Simulation summary

Within RPA (VASP), atomic oxygen on the Ir(111) surface is found to have an O adsorption energy at 1/4 ML coverage of -1.58 eV, an adsorption energy E_ads of the O added between 1/4 and 1/2 ML of -1.31 eV and a differential O chemisorption energy (1/2 → 1 ML) of -0.353 eV.